* α-cristobalite SiO<sub>2</sub>(101) surface with 4.9 single silanol groups per nm², band of the O-H stretch of weakly hydrogen-bonded OH bonded to Si (the higher in wavenumber of 2 such; one mode per cell) at the reacting site before the step O-HfI3* + H → O-HfI2* + HI (earlier: HfI4 binds at O-H and loses I as HI), 1.6 nm² cell: rev-vdW-DF2 (remark: such values missed their lab check in r2SCAN+rVV10) band position (harmonic approximation) 3568 1/cm